DFT results

Q: What does PBEsol on HSE06 geometries give for Ca_In in bixbyite In2O3 (charge 0, spin 1/2, on the In site with 6 O at a mean 2.18 Å, about C1 symmetry, nucleus: In with 5 O at 2.08 to 2.21 Å, 2.53 Å from the atom with the most spin) (remark: a lower, rearranged state exists; the isotropic part lacks core polarization)?
A: The isotropic part of the ¹¹⁵In hyperfine interaction is -126 MHz and the ¹¹⁵In dipolar hyperfine coupling T (A∥ = A_iso + 2T) is -1.58 MHz.

Q: What does r2SCAN ΔSCF on r2SCAN+rVV10 geometries give for a C atom (in C2H5O; bonded to 2 H, O and C) of reacted EtOH (split into C2H5O (on Hf) and H (on O)) on pristine (001) facet of m-HfO2 (adsorbed at a surface density of 0.95 × 10¹⁴ per cm²) (remark: not checked against measurements; the surface is metastable, as it has a lower form; other products may be lower)?
A: The core-level C 1s binding-energy shift (relative to C bonded to 2 H, O and C in gaseous EtOH) is -0.55 eV, the initial-state part of the C 1s shift (relative to C bonded to 2 H, O and C in gaseous EtOH) is 0.95 eV and the final-state (screening) part of the C 1s shift (relative to C bonded to 2 H, O and C in gaseous EtOH) is -1.50 eV.

Task: estimate the rev-vdW-DF2//r2SCAN+rVV10 result for the ligand transfer O* + SOCl2 → O-SOCl* + Cl*, which hands Cl to a top Zr atom (originally bonded to 6 O) on m-ZrO2(-111), clean surface (surface area of 1.33 nm² per cell) (remark: not checked against measurements; the ligand ends on another atom).
Answer: activation barrier relative to the adsorbed state 0.07 eV, apparent activation barrier relative to the separated reactants -0.91 eV, E_a,rev 1.80 eV and effective barrier, defined as the largest rise from any state to a later state 0.07 eV

Task: estimate the LDA result for an α-In2Se3/α-In2Se3 bilayer (top layer fourfold side down, bottom layer fourfold side up, stacking AcBbA BcCaB) (out-of-plane pressure of 2 GPa, stacking labeled bottom to top, anions in uppercase) (remark: not checked against measurements; a layer's own planes slip at some shifts, so it may keep its form only by symmetry).
Answer: van der Waals gap (distance between facing atomic planes) 2.637 Å, ΔV (top vacuum − bottom vacuum) -20.5 mV, rigid-layer shear mode frequency 18.7 1/cm, interlayer breathing mode of rigid layers 32.5 1/cm and ⟨φ⟩_top − ⟨φ⟩_bottom (layer averages of the electrostatic potential at the atoms) -21.8 mV

Q: What does DLPNO-CCSD(T)/CBS//B3LYP-D4 plus ωB97M-V/SMD solvation give for Si-O bond breaking by F⁻(aq) in SiO2 modeled as a Si(OSiH3)3-OH cluster (3 added explicit waters, c(etchant) = 1 mol/L, along the associative path) (remark: this method missed its lab check)?
A: The free energy of the pre-reaction complex with respect to the isolated reactants at 25 °C is 27.7 kJ mol⁻¹, the first transition-state free energy referenced to the reactants at infinite separation (silicon–fluorine bond formation, 25 °C) is 54.2 kJ mol⁻¹, the Gibbs free energy of the intermediate (adduct) relative to the separated reactants at 25 °C is 32.4 kJ mol⁻¹, the Gibbs free energy ΔG at 25 °C of the second transition state, in which the Si–O bond breaks and H is transferred, referenced to infinitely separated reactants is 98.0 kJ mol⁻¹ and the ΔG of the product complex vs. separated reactants (25 °C) is 28.5 kJ mol⁻¹.

Task: estimate the r2SCAN + Boltzmann transport with a constant relaxation time result for TaNiTe2 (tantalum nickel telluride) (Pmna) (DFT structure at the r2SCAN level, a axis longest and c shortest) (remark: this method missed its lab check on Hall coefficients for a constant mean free path; without dispersion, so weakly bound layers or chains may lie too far apart; so anisotropic that a polycrystal's value can lie far from the mean).
Answer: weak-field ordinary Hall coefficient at 295 K with the magnetic field along the a axis -9.19 ×10⁻¹⁰ m³/C, weak-field ordinary Hall coefficient at 295 K with the magnetic field along the b axis 5.07 ×10⁻¹⁰ m³/C, ordinary Hall coefficient R_0 in the low-field limit (T = 295 K, H ∥ c, negative for electrons) -15.1 ×10⁻¹⁰ m³/C and low-field ordinary Hall constant at 295 K, averaged over field directions (positive if hole-like) -6.41 ×10⁻¹⁰ m³/C

Q: What does r2SCAN ΔSCF on r2SCAN+rVV10 geometries give for an O atom (bonded to C, and to 2 W of the surface; one of 2 alike) of intact adsorbed Mo(CO)6 on clean W(110) (adsorbed at a surface density of 0.88 × 10¹⁴ per cm²) (remark: not checked against measurements; at best metastable, as a reacted form is lower)?
A: The shift in oxygen 1s binding energy, referred to the vacuum level by adding the adsorbate-free surface's work function, from that of oxygen bonded to carbon in molybdenum hexacarbonyl vapor is -3.51 eV, the initial-state part of the O 1s shift (relative to O bonded to C in gaseous hexacarbonylmolybdenum, after adding the adsorbate-free surface's work function) is -0.53 eV and the final-state (screening) part of the O 1s shift (relative to O bonded to C in gaseous hexacarbonylmolybdenum, after adding the adsorbate-free surface's work function) is -2.98 eV.

Task: estimate the r2SCAN+SOC result for BaMg2Sn2 intermetallic (P4/nmm) (crystal structure from r2SCAN).
Answer: Fermi velocity averaged over the Fermi surface 9.48 ×10⁵ m/s

Task: estimate the HSE06 (relaxed in HSE06) + transition-state theory with r2SCAN prefactors result for H interstitial in amorphous Ga-Zn-O (Ga:Zn = 2:1) (realization no. 4 of the 168-atom cell) (remark: a learned potential made the glass; the activation energy is too high, to judge by measurements).
Answer: E_a of defect diffusion in charge state +1, 100–400 °C 1.41 eV and log10 D_0 (cm²/s), q = +1, 100–400 °C -0.5

Task: estimate the transition-state theory with Eckart tunneling on PBE0-D3(BJ)//ωB97X-D3(BJ) result for the gas-phase proton-transfer reaction MoF5 + HCl → MoClF4 + HF (remark: the same calculation in ωB97M-V missed its lab check on rates).
Answer: log₁₀[k_∞(100 °C)/(cm³ molec⁻¹ s⁻¹)] -13.8, log₁₀[k_∞(200 °C)/(cm³ molec⁻¹ s⁻¹)] -13.7, log₁₀[k_∞(300 °C)/(cm³ molec⁻¹ s⁻¹)] -13.6 and log₁₀[k_∞(400 °C)/(cm³ molec⁻¹ s⁻¹)] -13.6

Task: estimate the transition-state theory on optB88-vdW//r2SCAN+rVV10 result for the reaction O-H* + Ru(dmpd)2 → O-Ru(dmpd)* + Hdmpd (Ru(dmpd)2 = bis(2,4-dimethylpentadienyl)ruthenium) on amorphous TiO2 with 4.1 OH per nm² (1.46 nm² cell, gas at 10 Pa) (remark: r2SCAN+rVV10 missed its lab check on sticking probabilities; one patch of a glass that a learned potential made; the product can fall back, so it assumes a further step that takes 1 s).
Answer: log10(net TOF / s⁻¹) at 150 °C, without competing reactions 1.2, log10(net TOF / s⁻¹) at 250 °C, without competing reactions 3.3, log10(net TOF / s⁻¹) at 350 °C, without competing reactions 3.6 and log10(net TOF / s⁻¹) at 450 °C, without competing reactions 3.5

Q: What does r2SCAN+rVV10 give for polar orthorhombic (Pca21) HfO2 with Al on 6.25% of the cation sites and compensating vacancies on 1.56% of the O sites (clamped to the polar phase's (001) plane at 0% biaxial strain, in its own lowest orientation, one quasi-random Hf30Al2O63 cell)?
A: The effective CN of Al is 5.0, the average length of bonds to Al is 1.904 Å, the effective CN of Hf is 6.6, the average length of bonds to Hf is 2.123 Å, the effective CN of O is 3.3 and the average length of bonds to O is 2.107 Å.